Simulation summary

compound  symmetry  method  result
Fe6RhSi  No. 123  DFT (r2SCAN)  Fe 3d partial density of states at the Fermi level per eV per Fe atom 0.73; Rh 4d partial density of states at the Fermi level per eV per Rh atom 0.25; Si 3p partial density of states at the Fermi level per eV per Si atom 0.26
VMn3Ga2C2  No. 156  DFT (r2SCAN)  V 3d partial density of states at the Fermi level per eV per V atom 0.45; Mn 3d partial density of states at the Fermi level per eV per Mn atom 0.43; Ga 4s partial density of states at the Fermi level per eV per Ga atom 0.006; Ga 4p partial density of states at the Fermi level per eV per Ga atom 0.088; C 2p partial density of states at the Fermi level per eV per C atom 0.022